VAu [P4/nmm] was studied in N12, where its density of states N(E) averaged over approximately EF ± 0.2 eV equals 1.100 states/eV per atom, its average Fermi velocity equals 2.855 10⁵ m/s and its maximum local spin moment equals 0.000 μ_B.

Within GGA-PBEsol, Sc2LiGa3 [P3m1] is found to have a density of states N(E) averaged over approximately EF ± 0.2 eV of 0.336 states/eV per atom, a Hill-averaged shear modulus GH of 55.85 GPa, a Hill Young's modulus EH of 134.1 GPa, an elastic constant C11 of 148.7 GPa, an elastic constant C12 of 48.91 GPa and an elastic constant C13 of 38.36 GPa.

Within GGA-PBEsol, Ca2PSb2 [Immm] is found to have a density of states N(E) averaged over approximately EF ± 0.2 eV of 0.269 states/eV per atom.

Within r2SCAN+SOC, Ti2AgCuAl2 [P-6m2] is found to have a density of states N(E) averaged over approximately EF ± 0.2 eV of 0.911 states/eV per atom.